We ran r²SCAN ΔSCF on r²SCAN+rVV10 geometries on a surface Hf atom (bonded to 6 O, and to N of the adsorbate; 3.0 Å below the adsorbate-free surface's top heavy atom) beside the adsorbed product of the step O-Hf(NMe2)3* + H2O → O-Hf(NMe2)2(OH)* + HNMe2 (earlier: Hf(NMe2)4 binds at O-H and loses NMe2 as HNMe2) on a-HfO2 (6.7 OH/nm²) (coverage = 0.84/nm2) (remark: its lab check passed, but had no case like this; one small patch, and a learned potential made the glass; the product may have lower forms; less sure for a transition metal in a compound) and found that its Hf 4f7/2 CLS relative to the substrate component is 0.46 eV, its initial-state Hf 4f7/2 chemical shift referenced to the substrate signal is 0.45 eV and its final-state contribution to the Hf 4f7/2 core-level shift relative to the substrate peak is 0.01 eV.